DFT results

compound & symmetry & case & method & remark & result \\
\hline
gas-phase reaction Hf(CH3)2Cp2 + SiF(OH)(OSiH3)2 → Hf(OSiF(OSiH3)2)(CH3)2Cp + CpH & - & second reactant: a molecular model of a silanol beside a fluoride; surface modeled: silica & transition-state theory with Eckart tunneling on ωB97M-V//ωB97X-D3(BJ) & not checked against measurements; part of the path wasn't followed, so the barrier may be higher & log10 per-collision reaction probability (HPL, 100 °C) -15.4; log10 per-collision reaction probability (HPL, 200 °C) -13.9; log10 per-collision reaction probability (HPL, 300 °C) -12.8; log10 per-collision reaction probability (HPL, 400 °C) -12.1 \\
NF3 adsorbed on hydroxylated monoclinic HfO2(-111), with 2.3 terminal OH and 2.3 bridging OH per nm² & - & coverage 0.76 per nm², reacted: split into NF (on O) and 2 × F (on Hf), 2 F-N bonds opened & rev-vdW-DF2//r²SCAN+rVV10 & not checked against measurements; other products may be lower & adsorption energy with surface reaction, referenced to the gas-phase molecule (exothermic negative) -4.03 eV \\
otherwise hydrogen-terminated Si(001) 2x1 surface with non-rebonded SB-type steps & - & reaction PH3(g) → PH2* + H* (dissociative adsorption) at two neighbouring atoms of a step's edge (bare Si and bare Si), 4.73 nm² surface cell & HSE06-D3(BJ)//r²SCAN+rVV10 & r2SCAN+rVV10 missed its lab check on barriers; a spin crossing wasn't calculated & transition-state energy relative to the adsorbed state 0.12 eV; ETS relative to separated reactants -1.02 eV; reverse activation energy 1.56 eV \\
tetragonal BaNb4O6 & P4/mmm & at the r2SCAN equilibrium geometry & r²SCAN & - & ballistic-limit conductance per cross-sectional area, current crossing the (001) plane 0.252 ×10¹⁵ S/m²; ballistic-limit conductance per cross-sectional area, current crossing the (100) plane 0.329 ×10¹⁵ S/m²; ballistic-limit conductance per cross-sectional area, current crossing the (110) plane 0.284 ×10¹⁵ S/m²; ballistic-limit conductance per cross-sectional area, current crossing the (101) plane 0.331 ×10¹⁵ S/m²; ballistic-limit conductance per cross-sectional area, current crossing the (111) plane 0.304 ×10¹⁵ S/m² \\
P-doped Cu Σ5 (210)[001] symmetric tilt grain boundary (fcc) & - & areal solute density 1/0.86 nm⁻² & PBEsol & the same calculation in r2SCAN missed its lab check & lowest segregation energy, referenced to a substitutional site in bulk Cu (negative values favour segregation) -0.86 eV \\
gallium phosphide & - & phosphorus-site oxygen neighboring hydrogen in an interstitial position, minimum-energy configuration at every charge state & HSE06 & not checked against measurements & defect level E(+2/0) − Ev, hydrostatic strain with ΔV/V₀ = -1.5% 0.554 eV; defect level E(+2/0) − Ev, hydrostatic strain with ΔV/V₀ = +1.5% 0.697 eV; thermodynamic transition level (+2/0) relative to the valence band maximum, uniaxial stress along [110] giving -1% strain, energetically preferred orientation 0.535 eV; thermodynamic transition level (+2/0) relative to the valence band maximum, uniaxial stress along [110] giving +1% strain, energetically preferred orientation 0.591 eV \\
the reaction SiCl2CH2CHCH2* → SiClCH2CHCH2* + Cl* on Si-terminated IrSi(011) (axes b < a < c) & - & - & rev-vdW-DF2 & this method missed its lab check; no saddle was found on the path; the top lies below the separated reactants or products & top of the proposed energy profile, referenced to the adsorbed reactant -0.01 eV \\
atomic oxygen adsorbed on the silicon-terminated (111) surface of CoSi2 & - & 2.0 O atoms per nm², energetically preferred site & rev-vdW-DF2 & - & maximum host-atom displacement Δr_max 0.21 Å; host-lattice distortion energy E_dist 0.23 eV \\
sinoite (disilicon dinitride oxide) & - & silicon-site copper, charge 0, spin 3/2, about C1 symmetry, nucleus: N with 2 Si at 1.75 to 1.77 Å and 1 Cu at 1.89 Å, 1.89 Å from the atom with the most spin & r²SCAN on HSE06 geometries & - & ¹⁴N nuclear quadrupole coupling constant 1.83 MHz; Voronoi spin population of the atom 0.719 electrons \\
clean Ru(0001) surface & - & Si atom (in C6H14NSi; bonded to N, and to 3 Ru of the surface) of reacted SiH3(NiPr2) (split into C6H14NSi (on Ru) and 3 × H (on Ru)), areal coverage of 0.99 per square nanometer & r²SCAN on r²SCAN+rVV10 geometries & other products may be lower & Q_Bader of Si (ground state) 1.48 e; atoms-in-molecules (AIM) charge on Si with the core vacancy present and its charge counted 0.66 e; Bader electron gain ΔN of the adsorbate in response to core ionization (overestimates the transferred charge) 1.65 \\
amorphous TiO2 with 4.1 OH per nm² & - & reaction C6H11O* + H2O → C6H12O + OH* at a full inhibitor layer of 3-hexyne (bound by hexyne + H* → C6H11*; 2.7 per nm²), 1.46 nm² cell & HSE06-D3(BJ)//r²SCAN+rVV10 & r2SCAN+rVV10 missed its lab check on layers' densities and losses; one patch of a glass that a learned potential made & ΔE‡ (from the adsorbed state) 0.98 eV; ETS relative to the separated reactants 0.21 eV; E(adsorbed products) − E(separated reactants) -0.07 eV; ΔE_rxn (separated reactants → separated products) 0.56 eV; product desorption energy 0.63 eV \\
nitrogen atom replacing selenium in a free-standing 1T-HfSe2 monolayer & - & - & HSE06 & a carrier spreads over the cell; such sites, shapes and spins missed their lab check & total spin magnetization for charge state 0 1 μB; d_min(N–Hf) in charge state 0 2.04 Å; QB(N) at q = 0 -1.67 e \\